Calculated properties

At the a fit to the RPA's screening (on r2SCAN's bands) level, Ba5SrMg2Si4O16 in C2 shows an inverse range of the screening of 1.41 Å⁻¹.
At the r2SCAN meta-GGA level, Rh6Pt3Sn in R-3m shows a bulk modulus of 249 GPa.
At the r2SCAN meta-GGA level, a (11-22)-oriented surface of AcAl2 intermetallic in No. 191 shows a surface energy of 1.07 J/m².
At the r2SCAN meta-GGA level, Th2Co2In in Cmmm shows a net moment of 0.00 μB per atom.
According to r2SCAN meta-GGA, yttrium aluminum silicide (YAlSi) in No. 63 has a net moment of 0.00 μB per atom.
At the r2SCAN+rVV10 level, a (1 1 0)-oriented surface of titanium telluride (TiTe4) in No. 124 shows a surface energy of 0.30 J/m².
According to r2SCAN meta-GGA, neodymium ruthenium oxide (NdRuO3) in No. 62 has a bulk modulus of 200 GPa.
At the GGA-PBEsol level, La3SbTe3 in No. 198 shows a net moment of 0.00 μB per atom.
At the r2SCAN+rVV10 level, Cd3AsTe2 in No. 36 shows a volume of 32.0 Å³ per atom.
At the HSE06 hybrid DFT level, rubidium calcium tin oxide (Rb2CaSnO4) in No. 57 shows a calculated least direct gap of 4.34 eV.
According to r2SCAN meta-GGA, TiNi2Hg3 intermetallic in No. 227 has a net moment of 0.00 μB per atom.
According to r2SCAN meta-GGA, tantalum niobium oxide (TaNb2O6) in No. 14 has an energy of formation of -2.82 eV per atom.
At the r2SCAN meta-GGA level, the SiSe2 (1 1 0) surface in No. 72 shows an ionization potential of 5.95 eV.
At the r2SCAN+U+rVV10 level, copper oxide (CuO2) in No. 61 shows a largest atomic moment of 0.64 μB, a magnetisation of 0.00 T and a lead of parallel spins over the best other order of -36 meV per magnetic atom.
According to r2SCAN meta-GGA, the WAlCN (10-10) surface in No. 186 has a work function of 4.06 eV.
According to r2SCAN meta-GGA, terbium palladium phosphide (Tb15PdP14) in No. 87 has a density of 6.99 g/cm³, an energy above competing phases of 21 meV/atom and a states at Fermi level of 0.15 per eV per atom.
At the r2SCAN meta-GGA level, Ta3Fe5Be2 intermetallic in No. 127 shows a density of 11.54 g/cm³, an energy above competing phases of 111 meV/atom, a cohesive energy of 5.53 eV/atom and a states at Fermi level of 0.78 per eV per atom.
At the r2SCAN meta-GGA level, the Zr2SnC MAX phase (0001) surface in No. 194 shows an adsorption energy of whole H2O in r2SCAN of -0.83 eV.
According to r2SCAN meta-GGA, the (100) surface of Tl2Co2O7 in Fd-3m has a surface energy of 1.14 J/m².
According to r2SCAN+rVV10, PbSiO3 in No. 15 has a net moment of 0.00 μB per atom.
At the r2SCAN meta-GGA level, Rb2GeBr4 in No. 11 shows a volume of 36.8 Å³ per atom.
At the r2SCAN meta-GGA level, ruthenium niobium oxide (Ru7Nb3O20) in No. 35 (remark: the magnetic order is undecided) shows a largest atomic moment of 0.76 μB, a magnetisation of 0.14 T and a size of the spin polarisation at Fermi level of 62 %.
According to r2SCAN+rVV10, GdHfW3(N2)(N3)23 in No. 1 has a largest atomic moment of 6.88 μB, a magnetisation of 0.00 T and a lead of parallel spins over the best other order of -2 meV per magnetic atom.
According to r2SCAN meta-GGA, cerium thorium titanium oxide (CeThTi6O16) in No. 8 has a density of 5.17 g/cm³, an energy above competing phases of 80 meV/atom and a cohesive energy of 6.88 eV/atom.